Computed values

MgSn2Pb2Se3Te2 (Cm, no. 8)
functional: SevenNet-0 (machine-learned potential)
E_form: -0.55 eV atom⁻¹

Ta2NbVO10 (Pm)
functional: PBE
E_form: -2.62 eV atom⁻¹